DFT results

According to RPBE//rev-vdW-DF2, the SiTi (201) surface (space group Pnma) (outer planes as cut: TiSi/Si/Si/TiSi at depths of 0.0/0.6/0.9/1.5 Å, axes: 6.5 × 3.6 × 5.0 Å) (remark: not checked against measurements) has a work function φ of 3.89 eV.

According to r2SCAN+rVV10, Mo(110), with half a layer of O in threefold hollows (2×1) has a work function φ of 5.16 eV.

At the rev-vdW-DF2 level, the Rh2Si (011) surface (space group Pnma) (outer planes as cut: Rh2/Rh2/Si2/Si2 at depths of 0.0/0.9/1.1/2.1 Å, axes: 5.5 × 3.9 × 7.4 Å) (remark: not checked against measurements) shows a work function φ of 4.74 eV.

At the RPBE level, sulfur adsorbed on Co(0001) at a coverage of 0.25 monolayer (remark: the added element's arrangement is assumed) shows a work function φ of 5.25 eV.

At the PBEsol level, cleavage through a sheet of Ni on Fe sites in the (110) plane of Fe (space group Im-3m) (4.55 Ni per nm² or 1 per 4 primitive cells of the plane, neutral cell, cut between atomic planes 1.97 Å apart, with Ni on the relaxed surface after cleaving) shows a work function φ (of the face with Ni) of 4.92 eV.

At the r2SCAN+rVV10 on rescaled PBEsol geometries level, the Ru (10-12) surface (space group P63/mmc) (unreconstructed, terrace ending in a close pair of planes, vicinal to (10-11), lowest-energy edge termination in PBEsol, whose least coordinated atom is Ru with 7 neighbours) (remark: not checked against measurements) shows a work function φ of 4.67 eV. In the lab, Ru (hcp, P63/mmc) shows a work function of 4.52 eV (photoelectric).

According to LDA on rescaled PBEsol geometries, the (112) surface of Ir (space group Fm-3m) (unreconstructed, vicinal to (111)) (remark: not checked against measurements) has a work function φ of 5.69 eV. When Ir (fcc, Fm-3m) is measured, the work function is 5.27 eV.

According to RPBE//rev-vdW-DF2, the Si2Zr (130) surface (space group Cmcm) (outer planes as cut: Zr/Si/Si/Zr at depths of 0.0/0.1/1.0/1.1 Å, axes: 3.7 × 14.8 × 3.7 Å) (remark: not checked against measurements) has a work function φ of 3.17 eV. Measurements on Si2Zr (Cmcm) find a work function of 3.95 eV.

At the LDA on rescaled PBEsol geometries level, the (2 -1 1)-oriented surface of AlNi (space group Pm-3m) (unreconstructed, vicinal to Al-ended (100), second lowest-energy edge termination in PBEsol at midway chemical potentials, whose least coordinated atom is Ni with 8 neighbours, with 1 fewer Al atom per period than the crystal and its terraces would have) (remark: not checked against measurements) shows a work function φ of 4.62 eV.

At the r2SCAN+rVV10 on rescaled PBEsol geometries level, the AlRu (320) surface (space group Pm-3m) (unreconstructed, vicinal to (110), lowest-energy edge termination in PBEsol at midway chemical potentials, whose least coordinated atom is Al with 8 neighbours, with 0.5 more Al atoms per period than the crystal and its terraces would have) (remark: not checked against measurements) shows a work function φ of 4.59 eV.

According to LDA on rescaled PBEsol geometries, the (3 -1 1)-oriented surface of Rh (space group Fm-3m) (unreconstructed, vicinal to (100)) (remark: not checked against measurements) has a work function φ of 5.18 eV.

According to PBEsol, the (3 3 -1)-oriented surface of Cu (space group Fm-3m) (unreconstructed, vicinal to (110)) (remark: not checked against measurements) has a work function φ of 4.57 eV.

According to optB88-vdW//rev-vdW-DF2, the Ni2Si (111) surface (space group Pnma) (outer planes as cut: Si/Si/Ni/Ni at depths of 0.0/0.2/0.8/0.9 Å, axes: 5.0 × 3.7 × 7.0 Å) (remark: not checked against measurements) has a work function φ of 5.06 eV. As measured, Ni2Si (Pnma) has a work function of 4.94 eV.

According to r2SCAN+rVV10//rev-vdW-DF2, the Si3Ti5 (0001) surface (space group P63/mcm) (outer planes as cut: Ti3Si3/Ti2/Ti3Si3/Ti2 at depths of 0.0/1.3/2.6/3.8 Å) (remark: not checked against measurements) has a work function φ of 4.43 eV. Experimentally, Si3Ti5 (P63/mcm) has a work function of 3.71 eV.

According to r2SCAN+rVV10//rev-vdW-DF2, the MoSi2 (211) surface (space group I4/mmm) (outer planes as cut: Si/Si/Mo/Si at depths of 0.0/0.5/0.9/1.4 Å, axes: 3.2 × 3.2 × 7.9 Å) (remark: not checked against measurements) has a work function φ of 5.15 eV. When MoSi2 (I4/mmm) is measured, the work function is 4.73 eV.

At the r2SCAN+rVV10//rev-vdW-DF2 level, the (11-21) surface of Ni2Al3 (space group P-3m1) (outer planes as cut: Ni/Al/Ni/Al at depths of 0.0/0.3/0.5/0.9 Å, axes: 4.0 × 4.0 × 4.9 Å) (remark: not checked against measurements) shows a work function φ of 4.47 eV.